DFT results

| Formula | Case | Theory | Remark | Lowest Wiberg bond order from W to the ligand's O | Highest Wiberg bond order from W to the ligand's O | Wiberg bond order from W to oxo | Wiberg bond order from W to water |
|---|---|---|---|---|---|---|---|
| aqueous [WO(HO2)(O2)2(H2O)]⁻ | distorted pentagonal bipyramidal, singlet, ligand bound by 5 O, protonated at O; ligand, in any protonation state: peroxide | ωB97M-V/SMD//B3LYP-D4 with no outer waters | a structure keeps a stray imaginary mode | 0.61 | 0.70 | 1.73 | 0.15 |